Calculated properties

Q: What does HSE06 give for ZrMo2O8 [P-31c]?
A: The computed band gap is 4.49 eV.

Q: What does an optimally tuned hybrid with spin-orbit coupling give for tetragonal CsLiZnTe2 [I-4m2]?
A: The computed band gap is 2.80 eV.